First-principles data

Sn2GeSi (space group Pmm2), -1% uniaxial strain along [001] / MACE-MPA-0 (machine-learned potential) / average volume per atom: 28.0 A^3/atom
PbSr3F8 (space group C2/m) / PET-MAD-S 1.6 (machine-learned potential) / lowest optical phonon frequency at Γ (imaginary shown as negative): 63.26 cm⁻¹
InBN2 (space group P-4m2), +1.5% [110] uniaxial strain, lateral dimensions fixed / DFT (LDA) / energy relative to the unstrained structure: 2.209 meV per atom / uniaxial tensile stress (negative in compression): 4.780 GPa
CuGaO2 (space group P3m1) / PBE+D3 (remark: doubtful: it includes the strain energy of another functional's geometry) / formation energy from the elements: -1.03 eV/atom
Na4SrS2F2 (space group P4/mmm) / DFT (LDA) (remark: doubtful) / hole effective mass m_h* harmonically averaged over directions: 1.744 m₀
MgZnNI (space group R3m), at 12 GPa / PBE+D3 / calculated bandgap: 0.20 eV
TaWAl6 (space group C2/m) / DFT (PBE) / calculated bandgap: 0.00 eV
rock-salt NaBr, under biaxial strain of -2.4% in the (001) plane / LAK / hole effective mass m_h* harmonically averaged over directions: 1.006 m₀ / energy relative to the unstrained structure: 7.196 meV per atom / mean in-plane stress σ_∥ (positive = tensile): -1.980 GPa